{"formula": "orthorhombic LaPd₅Si₂(100) surface", "sg": "Immm, No. 71", "case": "terminated by LaPd₅Si₂ over LaPd₅Si₂", "xc": "r2SCAN", "electron work function [eV]": 4.15}